First-principles data

tetragonal PrAg2Si2(112) slab (I4/mmm)
functional: DFT (r2SCAN)
electron work function: 4.19 eV

Sr2CrTaO6 (Fm-3m)
functional: r²SCAN+U
magnetic moment per atom: 0.00 Bohr magnetons per atom

Ba2ZnGe2O7 (P-421m)
functional: Boltzmann equation in r²SCAN
fractional contribution of intermode tunnelling to κ_ph at T = 300 K from the phonon Boltzmann equation in r2SCAN: 13.85 %
anisotropy factor κ_lat(max)/κ_lat(min) at T = 300 K from the BTE with the r2SCAN meta-GGA: 1.25
lattice contribution to the thermal conductivity along the least conducting axis at 300 K, calculated by solving the BTE with the r²SCAN functional: 1.98 W m-1 K-1
r2SCAN Boltzmann-equation mean phonon linewidth relative to frequency at 300 K: 3.11 %
r2SCAN BTE lattice thermal conductivity at 300 K, averaged over x, y and z: 2.30 W m-1 K-1

normal spinel MgAl2O4, temperature: 300
functional: hybrid DFT (HSE06)
lattice thermal cond. κ_latt ∥ c (T = 300 K, HSE06, Boltzmann eq.): 36.10 W m-1 K-1
lab value: thermal conductivity 0.15 W/(cm K) (spinel, single crystal, 298 K)

orthorhombic Mg2CdSe3 (Cmc21)
functional: r²SCAN+rVV10
magnetic moment per atom: 0.00 Bohr magnetons per atom

tetragonal NdZnGa3 (I-4m2)
functional: r²SCAN, harmonic
frequency of the lowest-lying optic mode at the Brillouin-zone centre (r²SCAN, imaginary taken as negative): 18 cm⁻¹
highest Γ-point phonon frequency without LO-TO splitting (r2SCAN): 248 cm⁻¹
softest cell-doubling zone-boundary phonon in r2SCAN (imaginary frequencies given as negative): 14 cm⁻¹
ω_max (r2SCAN): 254 cm⁻¹

trigonal W2TeS3 (P3m1)
functional: vdW-DF-cx
ΔH_f: -0.64 eV per atom

stannite Cu2MgSnS4
functional: r²SCAN+rVV10
bulk modulus B_0: 74 GPa